First-principles data

process MoI(g) + e⁻ → Mo⁺(g) + I(g) + 2e⁻ by PBE0-D3(BJ)//ωB97X-D3(BJ) (remark: not checked against measurements; includes a large, rough spin-orbit shift) -> thermochemical threshold E_th(0 K) 9.79 eV
a free-standing (11-20) film of 10 cation layers cut from wurtzite (P63mc) AlN, with 3 H2O taken up on each face per 27 Å² cell by one-shot HSE06 on r2SCAN+rVV10 orbitals and geometries (remark: not checked against measurements; sensitive to the arrangement of H) -> ionization energy shift with respect to the bare film (referenced to the bulk band edge, average of both faces) -0.01 eV
N2H4* → NH2NH* + H* on Cp-precovered Ru(0001) (1.3 Cp/nm²), slab cell with a surface area of 1.59 nm² by r2SCAN+rVV10//rev-vdW-DF2 (remark: the same calculation in rev-vdW-DF2 missed its lab check on clean surfaces' barriers) -> transition-state energy relative to the adsorbed reactant 0.93 eV, reverse activation barrier from the separately adsorbed products 1.80 eV
Si(111) covered with adsorbed hydrogen, reaction BCl3(g) + H* → BCl2* + HCl(g) (exchange with a surface group; the two bonds swap partners) at a surface Si atom, A_cell = 1.15 nm² by HSE06-D3(BJ)//r2SCAN+rVV10 with a CCSD(T) cluster correction (remark: not checked against measurements) -> reactant adsorption energy (negative if bound) -0.31 eV, E(separated products) − E(separated reactants) 0.52 eV, net energy change for adsorption plus surface reaction, starting from separated reactants and excluding product desorption 0.34 eV, desorption energy of the gas-phase product 0.18 eV